Calculated properties

hydroxylated monoclinic ZrO2(-111) surface (4.5 bridging OH/nm²), surface Zr atom (bonded to 6 O, and to N of the adsorbate; 1.5 Å below the adsorbate-free surface's top heavy atom; one of 2 alike) beside the adsorbed product of the step O-H* + Hf(NMe2)4 → O-Hf(NMe2)3* + HNMe2, adsorption density 0.75 nm⁻² by r2SCAN on r2SCAN+rVV10 geometries (remark: the product may have lower forms) → Bader charge of Zr (ground state) 2.65 e, Bader charge of Zr (with the core hole, counting its charge) 2.67 e, range of the initial-state Zr 3d5/2 shifts over the like atoms (highest less lowest) 0.25 eV